Simulation summary

formula; symmetry; method; alloy formation enthalpy from the P21/c parent compounds K₂SnI₆ and Rb₂SnI₆ [meV atom⁻¹]
ordered Rb₁.₅K₀.₅SnI₆; P1; GGA-PBEsol; 1.251